{"formula": "wurtzite AlN with Mg on 16.7% of the cation sites and Ta on 8.33% of the cation sites", "case": "(0001) film at -2% biaxial strain, one quasi-random Al36Mg8Ta4N48 cell", "xc": "DFT (PBEsol)", "remark": "not checked against measurements", "static dielectric constant perpendicular to c at fixed strain": 8.82, "static dielectric constant parallel to c at constant strain, ε∥^S": 10.50}
{"formula": "wurtzite AlN with Ca on 8.33% of the cation sites and Sn on 8.33% of the cation sites", "case": "stress-free, one quasi-random Al40Ca4Sn4N48 cell", "xc": "DFT (r2SCAN)", "static dielectric constant perpendicular to c at fixed strain": 8.61, "static dielectric constant parallel to c at constant strain, ε∥^S": 10.37}